Calculated properties

bare W(110), reaction Hf(MeCp)2Me(OMe) → C14H19HfO* + H* (by C-H scission; Hf(MeCp)2Me(OMe) = methoxo(methyl)bis(methylcyclopentadienyl)hafnium), 1.13 nm² cell | RPBE//r2SCAN+rVV10 (remark: r2SCAN+rVV10 missed its lab check on barriers; crowded by its periodic images) | apparent barrier (transition state vs. separated reactants): 0.66 eV
amorphous Si3N4 with 4.3 NH2 and 4.3 NH per nm², reaction N-H* + MoO2Cl2 → N-MoO2Cl* + HCl at a full inhibitor layer of butylamine (bound by BuNH2 → C4H11N*; 1.7 per nm²), 1.16 nm² cell | HSE06-D3(BJ)//r2SCAN+rVV10 (remark: not checked against measurements; an unconfirmed saddle; its edge-sharing tetrahedra may be unusually reactive; one patch of a glass that a learned potential made; the slab has a lower form) | apparent barrier (transition state vs. separated reactants): -1.47 eV | surface reaction barrier starting from the adsorbed state: 0.49 eV
methylated a-SiO$_{2}$ representing SiOCH, with surface densities of 2.8 nm⁻² for Si-CH$_{3}$ and 1.4 nm⁻² for OH, reaction O-[C3H9Si]* + Ru(dmpd)2 → O-Ru(dmpd)* + [C3H9Si]dmpd (Ru(dmpd)2 = bis(2,4-dimethylpentadienyl)ruthenium) at a full inhibitor layer of (dimethylamino)trimethylsilane (bound by SiMe3(NMe2) + H* → SiC3H9* + C2H7N; 0.7 per nm²), 1.45 nm² cell | optB88-vdW//r2SCAN+rVV10 (remark: not checked against measurements; from a constrained structure, not a true saddle; one patch of a glass that a learned potential made; the slab may have a lower form) | apparent barrier (transition state vs. separated reactants): 2.04 eV | surface reaction barrier starting from the adsorbed state: 2.94 eV
hydrogenated amorphous silicon carbonitride (SiCN:H) with 39% H (modelled as Si36N22C28H54), reaction Si-H + HF → Si-F + H2 of one molecule with one Si-H bond, mean over 3 typical bonds | PBE0-D3(BJ) on r2SCAN+rVV10 geometries (remark: barely checked against measurements; the glass is a bond-switching model; probably about 0.2 eV too low, to judge by coupled cluster on molecules) | energy of the activated complex relative to the free gas and the bare glass: 1.29 eV | barrier height from the molecule's lowest-energy configuration adjacent to the bond: 1.63 eV